Task: estimate the r2SCAN+rVV10 result for half-Heusler BiLiMg.
Answer: volume 26 Å³/atom

Q: What does r2SCAN give for BaO₄Zn₃ (P6₅22)?
A: The mass density is 5.83 g cm⁻³, the decomposition energy ΔE_d (compound minus competing phases) is 91 meV atom⁻¹ and the E_coh per atom is 4.09 eV per atom.

Q: What does r2SCAN give for Pd₈Si (Cmmm)?
A: The E_form is -0.3 eV per atom.

Q: What does r2SCAN give for RuSe₆Sn₂ (P2₁/m)?
A: The volume is 26 Å³/atom.

Q: What does r2SCAN+U give for Fe₆MnO₃₂P₈ (Pm)?
A: The E_form is -2.1 eV per atom.

Task: estimate the r2SCAN+rVV10 result for Be2(BO3)(NO3) (P1).
Answer: theoretical band-gap energy 4.2 eV

Task: estimate the r2SCAN+rVV10 result for NiO₁₅Te₇ (P1).
Answer: magnetic moment 0.0 μ_B/atom

Q: What does r2SCAN+rVV10 give for InSnTe (R-3m)?
A: The bulk modulus is 27 GPa.

Q: What does r2SCAN+U give for alpha-Fe2O3 (R-3c)?
A: The theoretical minimum direct band gap is 2.46 eV.
Experimentally, it has a smallest direct gap of 2.58 eV (corundum, photoelectrochemical spectral response).

Q: What does r2SCAN give for BeO₅Zr₂ (P2₁/c)?
A: The bulk modulus is 157 GPa.

Q: What does r2SCAN give for B₄Co₃Mn (Pm)?
A: The volume is 8 Å³/atom.

Q: What does r2SCAN give for CoMn₂Y (Cmcm)?
A: The mass density is 6.06 g cm⁻³, the decomposition energy ΔE_d (compound minus competing phases) is 120 meV atom⁻¹, the E_coh per atom is 3.88 eV per atom and the total DOS at the Fermi energy is 0.57 per eV per atom.

Task: estimate the r2SCAN result for Cu₂Ge₂RhSi₂Ti₂ (Pnma).
Answer: E_form -0.4 eV per atom

Q: What does r2SCAN+U give for NiSc3O6 (R3) (remark: the magnetic order is undecided)?
A: The highest magnetic moment on any atom is 1.70 Bohr magnetons, the μ_0M_s is 0.11 T and the E(lowest non-FM order) − E(FM) is 0.0 meV per magnetic atom.

Q: What does r2SCAN give for Li₆SiTi (P4/nmm)?
A: The E_form is -0.1 eV per atom.

Q: What does r2SCAN give for Si₆Zr (Cmcm)?
A: The volume is 19 Å³/atom.

Task: estimate the r2SCAN result for Mo₂Si(332) surface (I4/mcm).
Answer: γ_surf 2.5 J/m²

Task: estimate the r2SCAN result for Mn₃NiSc₂ (R3̄m).
Answer: mass density 5.43 g cm⁻³, decomposition energy ΔE_d (compound minus competing phases) 20 meV atom⁻¹, E_coh per atom 3.96 eV per atom and total DOS at the Fermi energy 0.89 per eV per atom

Task: estimate the r2SCAN+rVV10 result for AsBi₃Cr (C2/m).
Answer: volume 28 Å³/atom

Task: estimate the r2SCAN+U+rVV10 result for CoO₇Ta₂ (P1̄).
Answer: E_form -2.4 eV per atom

Task: estimate the r2SCAN result for CGeMn₃ (Pm3̄m) (ISPIN = 1).
Answer: E_form 0.3 eV per atom

Task: estimate the PBEsol result for FeGa (Pm-3m) (remark: the magnetic order is undecided).
Answer: highest magnetic moment on any atom 0.69 Bohr magnetons, μ_0M_s 0.33 T, magnitude of the spin polarisation P at the Fermi energy 75 % and E(lowest non-FM order) − E(FM) 4 meV per magnetic atom

Q: What does r2SCAN give for MoO₆PdRu (P312)?
A: The theoretical band-gap energy is 0.0 eV.

Q: What does r2SCAN give for CoPd6PtSi4 (P-62m) (remark: the magnetic order is undecided)?
A: The highest magnetic moment on any atom is 1.65 Bohr magnetons, the μ_0M_s is 0.03 T, the magnitude of the spin polarisation P at the Fermi energy is 3 % and the E(lowest non-FM order) − E(FM) is -7 meV per magnetic atom.